Cd$_4$Se$_4$SnTe (No. 160) was studied in r²SCAN+rVV10, where its N(E) within ~0.2 eV of E$_F$ equals 0.126 states/eV per atom.

Within HSE06, MoNiTi$_2$ (No. 225) (remark: doubtful: it includes the strain energy of another functional's geometry) is found to have a formation enthalpy of -0.25 eV/atom.

Ag4Si (I-42m) was studied in PET-OMat-S (machine-learned potential), where its bulk modulus equals 77 GPa.

Within r2SCAN, InIrRhTa (No. 119) (using the ZrIrRhIn cell parameters) is found to have a mean nearest-neighbor separation of 2.820 Å and an average of the 12 shortest interatomic distances from the Ta site of 2.906 Å.

CsTl2InBr4 (P2/m) was studied in PET-MAD-S 1.6 (machine-learned potential), where its lowest Γ-point phonon frequency excluding acoustic modes (imaginary reported as negative) equals -42.58 cm⁻¹.

OPb$_3$Sn (No. 221) was studied in PBEsol, where its formation enthalpy equals -0.34 eV/atom.

Ba2OsH6 (Fm-3m) was studied in HSE06, where its V/N equals 14.4 Å3/atom.

Within HSE06, Br$_6$RbV (No. 12) is found to have a calculated smallest valence-to-conduction band gap at the same k-point of 1.383 eV and a harmonic average of the effective mass of holes over crystal directions of 1.683 mₑ.